Computed values

Calculations on monoclinic Cu₄AuZn [#11] with r2SCAN yield a mean Bader charge (Cu) of 0.07 e, a mean Bader charge (Au) of -0.64 e and a mean Bader charge (Zn) of 0.34 e.
Calculations on rhombohedral KAg₂PuCl₆ [#148] with r²SCAN+U yield a mean Bader charge (K) of 0.87 e, a mean Bader charge (Ag) of 0.62 e, a mean Bader charge (Pu) of 2.06 e and a mean Bader charge (Cl) of -0.70 e.
Calculations on orthorhombic Li₂BaSi [#59] with r2SCAN yield a mean Bader charge (Li) of 0.84 e, a mean Bader charge (Ba) of 1.12 e and a mean Bader charge (Si) of -2.80 e.
Calculations on tetragonal CuZn₂SbSe₄ [#121] with r²SCAN+rVV10 yield a mean Bader charge (Cu) of 0.42 e, a mean Bader charge (Zn) of 0.82 e, a mean Bader charge (Sb) of 0.95 e and a mean Bader charge (Se) of -0.75 e.
Calculations on orthorhombic Cs₂NbTe₃ [#63] with r²SCAN+rVV10 yield a mean Bader charge (Cs) of 0.78 e, a mean Bader charge (Nb) of 1.28 e and a mean Bader charge (Te) of -0.95 e.
Calculations on rhombohedral ScInO [#166] with r2SCAN yield a mean Bader charge (Sc) of 1.87 e, a mean Bader charge (In) of -0.46 e and a mean Bader charge (O) of -1.41 e.
Calculations on monoclinic RbCoNbSe₃ [#11] with r2SCAN yield a mean Bader charge (Rb) of 0.81 e, a mean Bader charge (Co) of 0.39 e, a mean Bader charge (Nb) of 1.62 e and a mean Bader charge (Se) of -0.94 e.
Calculations on trigonal VWC [#156] with r2SCAN yield a mean Bader charge (V) of 1.19 e, a mean Bader charge (W) of 0.52 e and a mean Bader charge (C) of -1.71 e.